Simulation summary

## shorted FeCAP made of (001)-oriented Pca21 ZrO₂ and Rh(111) electrodes, 8-cation-layer monodomain film, abrupt interfaces, face-centered cubic rhodium strained to match, cubic fluorite as the polarization reference
RPBE on r2SCAN+rVV10 geometries results
remark: the same calculation in HSE06 missed its lab check
p-type Schottky barrier with polarisation pointing towards the interface: 1.60 eV

## shorted FeCAP made of (001)-oriented Pca21 ZrO₂ and Pd(111) electrodes, 8-cation-layer monodomain film, abrupt interfaces, face-centered cubic palladium strained to match, cubic fluorite as the polarization reference
spin-polarized r2SCAN+rVV10 on geometries relaxed without spin results
remark: the same calculation in HSE06 missed its lab check; the electrode is strained by up to 5.9%
p-type Schottky barrier with polarisation pointing towards the interface: 1.57 eV

## NiSi₂(001)/Pca2_1-HfO₂(001)/NiSi₂(001) junction in short circuit with Ni termination of both electrodes, 8 cation layers thick, fluorite-type NiSi₂ strained to match the film, abrupt interfaces, single domain, polarization relative to cubic fluorite
PBEsol in Quantum ESPRESSO on r2SCAN+rVV10 geometries results
remark: the same calculation in HSE06 missed its lab check; the electrode is strained by up to 6.7%
p-type Schottky barrier with polarisation pointing towards the interface: 1.51 eV